DFT results

formula, space group, system, theory, remark, change in the rigid work of separation per F atom (from the pure crystal's) [eV], "peak traction (in rigid separation, estimated at r2SCAN's peak opening) [GPa]", "relative change in the peak traction (from the pure crystal's, estimated at r2SCAN's peak opening) [%]"
TiN (titanium mononitride), "Fm-3m, no. 225", "brittle cleavage along a (100) sheet of F solutes occupying N lattice sites, F coverage 2.79 nm⁻², i.e. 1 per 4 surface primitive cells, neutral supercell, 2.12 Å interplanar spacing at the cut, both fracture faces terminated by Ti and N", r2SCAN+rVV10 on r2SCAN geometries, not checked against measurements, -0.70, 31.1, -8.4